Simulation summary

crystal, case, method, remark, initial-state zinc 1s core-electron binding energy minus its mean value in the film without defects [eV], initial-state Zn 1s core-level shift (CLS) from the same atom's binding energy in the pristine structure [eV]
a-InZnO (In:Zn = 1:3), "Zn atom (bonded to 3 O; 3.93 Å from the defect) at interstitial H (charge +1; as a hydroxyl; nearest metals Zn at 2.5 Å, Zn at 2.5 Å, Zn at 2.6 Å, Zn at 2.6 Å and Zn at 2.6 Å)", r²SCAN, "not checked against measurements; a learned potential made the glass; includes a lasting rearrangement of the glass; without the cell's charged background, about 0.2 eV higher per unit of positive charge; with the core hole its sign may differ", 1.07, -0.14
low-density amorphous structure of InGaZnO4 at 5.24 grams per cubic centimetre, "Zn atom (bonded to 4 O; 2.65 Å from the defect) at interstitial H (charge -1; as a hydroxyl; nearest metals Ga at 2.4 Å, Zn at 2.5 Å, Ga at 2.6 Å, Zn at 2.6 Å and Zn at 3.0 Å)", r²SCAN, "not checked against measurements; a learned potential made the glass; metals trap two of the electrons, and in HSE06 such forms are almost never as stable as charge +1; includes a lasting rearrangement of the glass; without the cell's charged background, about 0.2 eV higher per unit of positive charge; with the core hole its sign may differ", 0.09, 0.16
amorphous In-Ga-Zn-O (In:Ga:Zn = 2:1:1), "Zn atom (bonded to 4 O; to 5 O without the defect; 3.09 Å from the defect) at an O vacancy (charge +2; the missing O was bonded to 1 In, 2 Ga and 1 Zn; nearest metals Ga at 2.1 Å, Ga at 2.2 Å, In at 2.7 Å, Ga at 3.0 Å and Zn at 3.1 Å)", r²SCAN, "not checked against measurements; a learned potential made the glass; includes a lasting rearrangement of the glass; without the cell's charged background, about 0.2 eV higher per unit of positive charge; with the core hole its sign may differ", -0.17, -0.19
amorphous In-Ga-Zn oxide (In:Ga:Zn = 3:1:2), "Zn atom (bonded to 4 O; 2.43 Å from the defect) at interstitial H (charge -1; as H on metal; nearest metals In at 1.7 Å, Zn at 2.4 Å, Zn at 2.4 Å, Zn at 2.5 Å and In at 2.8 Å)", r²SCAN, "not checked against measurements; a learned potential made the glass; usually not the lowest form at this charge; without the cell's charged background, about 0.2 eV higher per unit of positive charge; with the core hole its sign may differ", -0.28, -0.20